{"formula": "orthorhombic Sc₃Rh₄As₄", "sg": "No. 71", "xc": "r²SCAN", "mean interband ε2 from 800 to 2500 nm": 23}
{"formula": "orthorhombic La₃Ir₃Zn₂", "sg": "No. 63", "xc": "r²SCAN", "mean interband ε2 from 800 to 2500 nm": 42}
{"formula": "hexagonal Sr₂IrAl₃", "sg": "No. 194", "xc": "r²SCAN", "mean interband ε2 from 800 to 2500 nm": 24}
{"formula": "orthorhombic Cu₄Au₃Zn₄", "sg": "No. 71", "xc": "r²SCAN", "mean interband ε2 from 800 to 2500 nm": 22}
{"formula": "orthorhombic YIrAl", "sg": "No. 57", "xc": "r²SCAN", "mean interband ε2 from 800 to 2500 nm": 22}
{"formula": "monoclinic ordered Y₃PTe₁.₅S₀.₅", "sg": "No. 12", "xc": "r²SCAN+rVV10", "mean interband ε2 from 800 to 2500 nm": 12}
{"formula": "tetragonal MgRuP", "sg": "No. 129", "xc": "r²SCAN", "mean interband ε2 from 800 to 2500 nm": 7.5}
{"formula": "Sc4Pb2N", "sg": "I4/mmm", "xc": "r²SCAN", "mean interband ε2 from 800 to 2500 nm": 19}
{"formula": "tetragonal ThNi₂P₂", "sg": "No. 129", "xc": "r²SCAN", "mean interband ε2 from 800 to 2500 nm": 25}
{"formula": "orthorhombic YSc₂CuAl₃Ge₂", "sg": "No. 38", "xc": "r²SCAN", "mean interband ε2 from 800 to 2500 nm": 25}
{"formula": "orthorhombic CaPd₂As", "sg": "No. 62", "xc": "r²SCAN", "mean interband ε2 from 800 to 2500 nm": 20}
{"formula": "tetragonal Cu₂PdGeS₄", "sg": "No. 121", "xc": "r²SCAN", "mean interband ε2 from 800 to 2500 nm": 15}
{"formula": "tetragonal La₃MgGa₂", "sg": "No. 123", "xc": "r²SCAN", "mean interband ε2 from 800 to 2500 nm": 43}
{"formula": "hexagonal CrNi₇", "sg": "No. 187", "xc": "r²SCAN", "mean interband ε2 from 800 to 2500 nm": 63}
{"formula": "Zr2ZnSb3", "sg": "P-4m2", "xc": "r²SCAN", "mean interband ε2 from 800 to 2500 nm": 25}
{"formula": "monoclinic Au₅Sb", "sg": "No. 12", "xc": "r²SCAN", "mean interband ε2 from 800 to 2500 nm": 52}